Calculations on CuNbVO6 (P1) with PBEsol+U (remark: doubtful: it includes the strain energy of another functional's geometry) yield an energy of mixing from CuV2O6 and CuNb2O6 in the P-1 structure of 31.66 meV/atom.